Calculated properties

compound	space group	functional	heat of formation [eV per atom]
tetragonal NH4InBr2	#111	r2SCAN+rVV10	-0.6
rhombohedral HgMnS2	#160	r2SCAN+rVV10	-0.6
monoclinic Nb6Cu4Ga3	#12	r2SCAN	-0.3
monoclinic La(CN2)Cl	#11	r2SCAN	-1.5
TiNb2B4C	R-3m	r2SCAN	-0.9
ThCr2Si2-type SrCo2Si2	I4/mmm	r2SCAN	-0.5
tetragonal Ra2NiPdH6	#139	r2SCAN	-0.4
Ti4C3O	Pm-3m	r2SCAN	-1.5